Computed values

Compound; Space group; Functional; Result
V4SrO10; P-1, No. 2; r2SCAN+U; "phonon cut-off frequency ν_max 1031 1/cm; ⟨ω_ph⟩ 397 1/cm; Debye characteristic temperature from the first moment of the phonon spectrum 762 K; maximum phonon gap 90 1/cm; ZPE 73.9 meV per atom; isochoric specific heat capacity (298 K) 0.605 J/(g K)"
Na2H2P2O6·6H2O; C2/c, No. 15; r2SCAN+rVV10; "average vibrational frequency of the sodium atoms 200 1/cm; average vibrational frequency of the hydrogen atoms 1682 1/cm; average vibrational frequency of the phosphorus atoms 590 1/cm; average vibrational frequency of the oxygen atoms 426 1/cm"